α-VIr, -1% uniaxial strain along [100] / HSE06 hybrid DFT / calculated band-gap energy 0.00 eV